Compound & Symmetry & Case & Method & Remark & Result \\
\hline
orthorhombic Hf$_{2}$Ta$_{2}$C$_{3}$N & Pmmm & neutral C interstitial (C$_\text{i}$), supercell size: 32 atoms, reference: pure elements & r2SCAN+SOC & doubtful: it includes the strain energy of another functional's geometry & defect formation energy 3.8 eV \\
monoclinic Zr$_{4}$Ta$_{2}$C$_{5}$(010) surface & C2/m & 9.7 Å thick layer & DFT-PBEsol & - & density of states within about 0.2 eV of the Fermi level 0.587 states/eV per atom \\
LiAlSe2 & I-42d & (110) surface, 8.3 Å film & HSEsol & - & electron affinity 3.0 eV \\
monoclinic Au$_{3}$Ag$_{2}$Sn$_{2}$(001) surface & C2/m & 12.7 Å thick layer & DFT-HSE06 & - & calculated band gap 0.0 eV \\
rhombohedral GeHfO$_{3}$ & R3m & Zr-for-Hf substitution (Zr$_\text{Hf}$), 1 in every 9 substituted & DFT-PBEsol & doubtful & substitution energy 0.1 eV \\
orthorhombic Y$_{3}$Sc$_{2}$InN$_{6}$(010) surface & Cmmm & 21.3 Å thick layer & DFT (LDA) & - & ionization energy 3.5 eV \\
rhombohedral hafnium disulfide & R$\bar{3}$m & free-standing 2D crystal, thickness of 3 layers & HSE06+D3 & - & mean electron mass 0.43 m_e \\
triclinic CaAu$_{10}$Cu$_{2}$ & P$\bar{1}$ & neutral antisite Cu on the Au sublattice (Cu$_\text{Au}$) (10-fold site), supercell size: 26 atoms, reference: pure elements & DFT (LDA) & doubtful: it includes the strain energy of another functional's geometry & defect formation energy 0.1 eV \\